LDA gives the (11-20) face of In3Cu2Co2Sb3 (space group P3m1) (8.3 Å thick layer) a DOS near E_F (about ±0.2 eV) of 0.614 states/eV per atom. r2SCAN predicts that the (010) face of SrRhZn (space group Pnma) (9.0 Å thick layer) has a surface energy of 0.81 J m⁻². HSE06 predicts that the point defect Sn_Al in Cs2LiAlCl6 (space group P-3m1) (Sn doping level: 16.7%) has a lattice parameter along the a axis of 7.350 Å, a length of lattice vector c of 6.151 Å, a mean distance between the dopant and its 6 nearest neighbours of 2.602 Å and a change in average atomic volume of 1.698 %. PBEsol gives the (100) surface of V3Mo (space group Immm) (9.0 Å film) a work function Φ of 4.00 eV. vdW-DF3-opt1 predicts that RuO2 (space group Pa-3) has a DOS near E_F (about ±0.4 eV) of 0.546 states/eV per atom. r2SCAN+SOC predicts that Ba2Pd4As3Bi (space group C222) has a DOS near E_F (about ±0.4 eV) of 0.528 states/eV per atom. LDA predicts that FeCoNi4S8 (space group I-4m2) has a DOS near E_F (about ±0.4 eV) of 0.548 states/eV per atom. HSE06 predicts that the point defect Li_Ru in B2 RuSi (on 1 of 16 sublattice sites) (remark: doubtful: it includes the strain energy of another functional's geometry) has a ΔE_sub of 2.43 eV. PBEsol predicts that the (100) surface of NaBTiO4 (space group I-4) (7.4 Å film) has an ionization potential of 5.18 eV. vdW-DF predicts that perovskite NaOsO3 has a DOS near E_F (about ±0.4 eV) of 0.632 states/eV per atom. EV93 predicts that a slab cut parallel to the (11-20) plane of Mg2InN (≈8-Å-thick layer, indices in the ordered crystal's lattice basis) (remark: doubtful) has a DOS near E_F (about ±0.2 eV) of 0.298 states/eV per atom. MACE-MPA-0 (machine-learned potential) gives the (100) face of LiFeN (space group Pmn21) (7.1 Å thick layer) a surface energy of 1.18 J m⁻². WC predicts that Y3MnAl3Ge2 (space group P-62m) has a calculated VBM–CBM gap of 0.00 eV. r2SCAN predicts that the point defect Bi_Cr (site 2 of 2) in Cr2MoVO6 (space group R3) (on 1 of 8 sublattice sites) (remark: doubtful: it includes the strain energy of another functional's geometry) has a ΔE_sub of 4.37 eV. MACE-MPA-0 (machine-learned potential) gives the point defect Au_Nb in MAX-phase Nb2GaC (on 1 of 16 sublattice sites) a ΔE_sub of 2.83 eV. r2SCAN predicts that the point defect Al_Si (site 3 of 8) in Si8CGe7 (space group Pm) (on 1 of 16 sublattice sites) has a DOS near E_F (about ±0.4 eV) of 0.132 states/eV per atom. r2SCAN gives the (11-20) face of Ti2PBi (space group P63/mmc) (7.3 Å thick layer) a DOS near E_F (about ±0.2 eV) of 0.653 states/eV per atom. PBEsol predicts that the neutral point defect V_Co (site 3 of 3) in Mn2Fe9Co5 (space group P4/mmm) (32 atoms per supercell) has a DOS near E_F (about ±0.4 eV) of 0.958 states/eV per atom, a spin polarisation of the electronic states near the Fermi level of 5.96 %, a total magnetic moment per cell of 64.87 Bohr magnetons and a largest single-site spin moment (m_max) of 2.599 Bohr magnetons. HSE06 gives the neutral point defect V_Ca in Ca2Ir3AuGe4 (space group P-4m2) (40 atoms per supercell, pure elements as reference) (remark: doubtful: it includes the strain energy of another functional's geometry) an energy of formation of 3.55 eV. HSE06 gives the point defect Ga_In in InAl6Sb7 (space group R3m) (on 1 of 4 sublattice sites) a ΔE_sub of -0.18 eV. r2SCAN predicts that MoPd7 (space group I4/mmm) has an average volume per atom of 14.9 Å³ per atom. SevenNet-l3i5 (machine-learned potential) gives Hf4Ta4Mn3Ru5 (space group P-43m) an E_f of -0.46 eV per atom. HSE12s gives the (11-20) face of AuCrTe2 (space group R-3m) (3.9 Å thick layer) (remark: doubtful: this k-mesh is coarse for a metal) a work function Φ of 5.81 eV. PET-OMat-S (machine-learned potential) gives the neutral point defect V_P (site 4 of 4) in Fe3CoP4 (space group Pm) (32 atoms per supercell, pure elements as reference) an energy of formation of 2.81 eV. HSE06 gives the point defect Ru_Rh (5-fold site) in HfRh6Si4 (space group P-6m2) (on 1 of 18 sublattice sites) a ΔE_sub of 0.65 eV. HSE06 predicts that the point defect Mo_V in Ti2V2GeSi (space group P4mm) (on 1 of 8 sublattice sites) has a DOS near E_F (about ±0.4 eV) of 0.399 states/eV per atom. DD-RSH-CAM predicts that Sr4BiTe2Br (space group I4/mmm) has a calculated width of the largest electronic gap close to E_F of 1.929 eV and a calculated energy gap between occupied and unoccupied states of 1.929 eV. r2SCAN predicts that CmAs (space group Fm-3m) has a DOS near E_F (about ±0.2 eV) of 0.090 states/eV per atom, a spin polarisation of the electronic states near the Fermi level of 69.64 % and a largest single-site spin moment (m_max) of 6.574 Bohr magnetons. r2SCAN+rVV10 gives the point defect Se_N in AgNCO (space group P21/m) (on 1 of 12 sublattice sites) a ΔE_sub of 2.96 eV. PBEsol predicts that the neutral point defect Ru_Sc (next to 4 Ir and 4 Ru) in Sc3Ru2Ir (space group P4/mmm) (24 atoms per supercell) has a DOS near E_F (about ±0.4 eV) of 0.633 states/eV per atom. r2SCAN gives the point defect O_N (site 2 of 3) in Ti3VCN3 (space group R3m) (on 1 of 12 sublattice sites) a lattice parameter along the a axis of 2.983 Å, a length of lattice vector c of 29.33 Å, a mean distance between the dopant and its 6 nearest neighbours of 2.215 Å and a change in average atomic volume of 0.449 %. HSE06 gives the point defect O_P (site 2 of 2) in Al2NP (space group P3m1) (on 1 of 8 sublattice sites) a calculated width of the largest electronic gap close to E_F of 0.405 eV and a calculated energy gap between occupied and unoccupied states of 0.000 eV.